Computed values

formula	symmetry	case	functional	remark	DOS near EF (about ±0.4 eV) [states/eV per atom]
Ag6ZnGa	P4/mmm	Ge substituting for Ga, 1 in 4	DFT-PBEsol	-	0.304
VNiP	P-62m	Cu substituting for Ni, 1 in 9	OFR2	doubtful: the average over energy may be far from the value at the Fermi level itself, and can even change the other way	0.900
Ag1 Ca1 F6 Rb2	P4/mmm, #123	neutral fluorine vacancy (V_F) (next to 2 Ca), 30-atom cell	DFT (LDA)	-	0.178
Al3 Ru1 Sn2 Y3	P31m, #157	neutral tin vacancy (V_Sn), 27-atom cell	DFT-PBEsol	-	0.445